Calculated properties

1. tetragonal yttrium copper antimonide (YCuSb2) [No. 129], neutral Sb-site vacancy (VSb), site 2b at 0.75 0.25 0.5, Sb-rich: r²SCAN unrelaxed formation energy 0.92 eV, change of net moment 0.0 μB
2. rhombohedral titanium tantalum carbide (TiTaC2) [No. 166], neutral C-site vacancy (VC), C-rich: r²SCAN unrelaxed formation energy 1.35 eV, change of net moment 0.0 μB
3. tetragonal CuAg2PS4 [No. 82], neutral P-site vacancy (VP), P-rich: r²SCAN unrelaxed formation energy 5.34 eV, change of net moment 1 μB
4. rhombohedral yttrium oxyfluoride, neutral F-site vacancy (VF), F-rich: r²SCAN unrelaxed formation energy 6.80 eV, change of net moment 1 μB
5. orthorhombic barium magnesium phosphide (Ba2MgP2) [No. 36], neutral Mg-site vacancy (VMg), Mg-rich: r²SCAN+rVV10 unrelaxed formation energy 4.02 eV
6. monoclinic zirconium titanium oxide (Zr5Ti7O24) [No. 7], neutral O-site vacancy (VO), site 2a at 0.23 0.17 0.35, O-rich: r²SCAN unrelaxed formation energy 5.83 eV, change of net moment 0.0 μB
7. tetragonal RhIn3 intermetallic [No. 136], neutral In-site vacancy (VIn), site 4c at 0 0.5 0, In-rich: r²SCAN unrelaxed formation energy 1.54 eV, change of net moment 0.0 μB
8. triclinic ordered Ge0.1875Si0.8125 [No. 1], neutral Si-site vacancy (VSi), site 1a at 0.87 0.62 0.13, Si-rich: r²SCAN unrelaxed formation energy 3.77 eV, change of net moment 0.0 μB